Computed values

We ran r2SCAN on monoclinic MoWY2Ge2C (space group Cm, monoclinic) and found that its density is 8.053 g/cm³, its mean distance to the nearest neighbour is 2.343 Å, its lattice constant a is 11.07 Å, its lattice constant b is 3.857 Å, its lattice constant c is 7.162 Å and its β of the conventional cell is 124.0 °.